r²SCAN with HSE06's shift gives amorphous Si52Al48 oxynitride with 16% N (remark: a learned potential made the glass) a calculated Tauc-plot optical bandgap of 5.807 eV and a real part of the refractive index at 633 nm of 1.667.
r²SCAN with HSE06's shift predicts that melt-quenched amorphous Zr0.58Ta0.36Ti0.06O2.18 (remark: a learned potential made the glass) has a calculated Tauc-plot optical bandgap of 4.700 eV and a real part of the refractive index at 633 nm of 2.152.